Computed values

## WBSe3 in R3m
r2SCAN+rVV10 results
bulk modulus B_0: 52 GPa

## Lu2Sc4SiS5 in Cmcm
DFT (r2SCAN) results
ΔE_f: -1.90 eV per atom

## (310)-oriented BSc₃Sn surface in Pm3̄m, no. 221
DFT-PBEsol results
work function φ: 3.38 eV

## (001)-oriented BaLi₂S₄Si surface in I4̄2m, no. 121
DFT (r2SCAN) results
surface formation energy: 0.59 J m⁻²

## Ca₈CdMgNiPt in Imm2, no. 44, wavelength: 633, thickness: 10
r2SCAN, from the optical spectrum results
plasma frequency of the conduction electrons: 2.27 eV

## (001)-oriented GaO₆Sb₃ surface in P2₁, no. 4
r2SCAN+rVV10 results
surface formation energy: 0.34 J m⁻²

## Al₂O₆W in P6/mcc, no. 192
r2SCAN0 results
total magnetic moment per atom: 0.00 μ_B/atom

## β-monocalcium silicate in P1̄, no. 2
DFT (r2SCAN) results
ΔE_f: -3.28 eV per atom
experiment: formation enthalpy = -390.6 kcal/mol (wollastonite, 298 K)

## Zr2OsPtSb2 in P-4m2
DFT (r2SCAN) results
ΔE_f: -0.93 eV per atom

## silver monoxide (AgO) in P4₂/m, no. 84, (100) surface plane
DFT (r2SCAN) results
work function φ: 5.68 eV

## K₂NaS₃SbSe in Cmc2₁, no. 36
DFT (r2SCAN) results
high-frequency dielectric constant: 4.14

## B₂HfO₅ in I4/mcm, no. 140
DFT (r2SCAN) results
calculated density: 5.83 g cm⁻³
atomization energy per atom: 7.11 eV per atom